Calculated properties

(001)-oriented CsPdPtGe₂ surface (space group I4mm, #107) by r²SCAN+rVV10 => specific surface energy 0.44 J/m²
(101̄1)-oriented ZnAl₂Rh₂O₇ surface (space group P6₃mc, #186) by r2SCAN meta-GGA (remark: may be polar) => specific surface energy 2.17 J/m²
RaUO4 (space group R-3m), (01-12) surface by r²SCAN+rVV10 => specific surface energy 0.59 J/m²
(112)-oriented KH₄F₅ surface (space group I4₁/a, #88) by r²SCAN+rVV10 => specific surface energy 0.20 J/m²
(100)-oriented rock salt ytterbium(II) selenide surface (space group Fm3̄m, #225) by r²SCAN+rVV10 => specific surface energy 0.71 J/m²
(0001)-oriented LiDySe₂ surface (space group R3̄m, #166) by r2SCAN meta-GGA => specific surface energy 0.32 J/m²
(112̄0)-oriented YAl₂Si₂ surface (space group P3̄m1, #164) by r2SCAN meta-GGA => specific surface energy 1.17 J/m²
(101̄0)-oriented PrPd₂H₂ surface (space group P6/mmm, #191) by r2SCAN meta-GGA => specific surface energy 1.03 J/m²
Mo2N (space group I41/amd), (100) surface by r2SCAN meta-GGA => specific surface energy 2.02 J/m²
(102)-oriented thorium nitride fluoride surface (space group P4/nmm, #129) by r²SCAN+D4 => specific surface energy 0.84 J/m²
(001)-oriented Ir₄Cd₂B₃ surface (space group Pmm2, #25) by r²SCAN+rVV10 => specific surface energy 1.01 J/m²
Rh (space group Fm-3m), (331) surface by DFT (PBE) => specific surface energy 2.37 J/m²
(001)-oriented BaLu₂NiO₅ surface (space group P4/mbm, #127), NSP calculation by r2SCAN meta-GGA => specific surface energy 1.56 J/m²
(100)-oriented BaGa₂SiTe₆ surface (space group I222, #23) by r²SCAN+rVV10 => specific surface energy 0.32 J/m²
rock-salt PbTe (space group Fm-3m), (311) surface by r2SCAN meta-GGA => specific surface energy 0.30 J/m²
(102̄)-oriented CaAcTeI₃ surface (space group P2₁/m, #11) by r²SCAN+rVV10 => specific surface energy 0.22 J/m²